| compound | symmetry | system | method | result |
|---|---|---|---|---|
| ScBiSe2Te | R3m | - | optB88-vdW | electron band mass 0.60 m0 |
| Co4GeSi3 | R3, #146 | +1.5% axial strain along [0001] at fixed cross-section | PBEsol | wavenumber of the lowest-lying optical phonon at the Brillouin zone centre (negative if imaginary) 177.6 cm-1 |
| Hf2CSn MAX phase | - | - | PBE | atomic volume 17.5 Å³/atom |
| W3SnS5Se3 | P3m1, #156 | -3% [11-20] uniaxial strain | LDA | near-Fermi-level density of states (DOS, window half-width ≈ 0.4 eV) 0.173 states/eV per atom |